Calculations on the point defect H_{i}⁰ in cubic SrCl2 (24-atom cell) with PBEsol yield a M_tot per cell of 1 μ_B and a maximum local spin moment of 0.796 μ_B.
With r2SCAN, we obtain for a neutral N interstitial in L12 ScAl3 (Pm-3m) (32-atom cell) an electronic density of states near the Fermi level (within about 0.4 eV) of 0.328 states/eV per atom.
Calculations on IrPtAl3 (P3m1) with MACE-MPA-0 (machine-learned potential) yield a volume of 16 Å^3/atom.
With PW91, we obtain for the (11-20) surface of Al2GaP2As (P3m1) (3.9 Å film) an electron affinity of 3.8 eV.